DFT results

| formula | symmetry | case | experiment | functional | remark | result |
|---|---|---|---|---|---|---|
| BiSbS₃ | C2/m | - | - | PBE+D3(BJ) | - | mean distance from the S site to its first shell of neighbours 2.810 Å |
| vacancy-ordered double perovskite Cs2SnCl6 | Fm-3m | - | band gap 3.9 eV (vacancy-ordered double perovskite) | HSE06@PBE | - | calculated smallest direct gap 3.993 eV |
| ZrHfO₄ | P4̄m2 | - | - | GW (G0W0@PBEsol) | - | calculated band gap 6.00 eV |
| Mn₅FeSn₂ | Amm2 | +2.4% biaxial strain in the (010) plane | - | LDA | - | net magnetic moment 1.65 μB/atom |
| Ti₃CN | R3̄ | - | - | PBEsol | - | formation energy -1.20 eV/atom |
| NbSi₅C₆ | P3m1 | on the lattice of GeSi5C6 | - | PBE | - | density of states within about 0.4 eV of the Fermi level 0.192 states/eV per atom |
| CsCoV2O7 | P2/c | - | - | PBE+U | - | net magnetic moment 0.00 μB/atom |
| Pb₂ZrSnO₆ | Imm2 | - | - | PET-OMAD-S (machine-learned potential) | - | volume 14.1 Å³/atom |
| NbTiSiGe | Pmmm | at 10 GPa | - | r2SCAN | - | density of states within about 0.2 eV of the Fermi level 0.515 states/eV per atom; mean Fermi velocity 5.181 10⁵ m/s |
| PdFe | P3̄m1 | - | PdFe (P4/mmm): ordered moment 2.9 μB (for Fe, neutron diffraction) | TPSS | - | density of states within about 0.2 eV of the Fermi level 0.911 states/eV per atom; mean Fermi velocity 3.272 10⁵ m/s; spin polarisation near the Fermi level -66.28 %; largest spin moment on one atom 2.830 μB |
| Y3Si6N11 | P4bm | -2.25% biaxial strain in the (110) plane | - | TPSS | - | mean electron effective mass 2.02 m_e |
| In2GaPAs2 | Cm | - | - | HSE06@PBE | - | calculated band gap 0.82 eV |
| GaAl₃N₄ | Cm | - | - | SCAN | - | mean electron effective mass 0.28 m_e |
| kappa-carbide Co₃AlC | - | - | - | WC | - | calculated band gap 0.00 eV |
| MoAl₅ | P6₃22 | -1% uniaxial strain along [0001] | - | r2SCAN | - | mean transverse strain 0.191 % |
| Cd₂SSe | P3m1 | -0.75% uniaxial strain along [0001] | - | PET-OMAD-S (machine-learned potential) | - | volume 26.3 Å³/atom |
| Nb₂MoN₃ | P6̄m2 | - | - | PBEsol | - | density of states within about 0.2 eV of the Fermi level 0.375 states/eV per atom; Drude plasma energy (mean over directions) 3.986 eV; Drude plasma energy (in the basal plane) 4.337 eV; Drude plasma energy (along c) 3.168 eV; resistivity times mean free path, ρλ (mean over directions) 12.43 10⁻¹⁶ Ω m²; resistivity times mean free path, ρλ (in the basal plane) 11.05 10⁻¹⁶ Ω m² |
| Pb₂SSe | R3̄m | started as Cm | - | BLYP | - | formation energy -0.68 eV/atom |
| zirconium monosulfide | P4/nmm | +2% biaxial strain in the (100) plane | unstrained ZrS (NaCl type, Fm-3m): band gap 0 eV (a metal, no gap) | LDA (VWN) | - | calculated band gap 0.00 eV |
| In₆GaAs₇ | R3m | +0.5% biaxial strain in the (0001) plane | - | PBE | - | strain normal to the (0001) plane -0.290 % |
| Li₂PNO₂ | Cmc2₁ | +1% biaxial strain in the (010) plane | - | r2SCAN | - | lowest optical phonon at the zone centre (negative if imaginary) 200.1 cm⁻¹; mean electronic relative permittivity 2.845; long-wavelength refractive index (mean over directions) 1.687 |
| Li₂TaVO₆ | R3̄ | - | - | PBE | doubtful | hole mass (harmonic mean over directions) 1.933 m_e |
| In₃GaAlSb₅ | Cm | - | - | PET-OMat-S+D3(BJ) (machine-learned potential) | - | shear modulus (Hill average) 21.27 GPa; Young's modulus (Hill average) 55.10 GPa |
| CsKCdSe₂ | P4̄m2 | on the lattice of CsKMgSe2 | - | PBEsol | - | shear modulus (Hill average) 9.12 GPa; Young's modulus (Hill average) 24.77 GPa; elastic constant C11 38.99 GPa; elastic constant C12 22.57 GPa; elastic constant C13 21.47 GPa |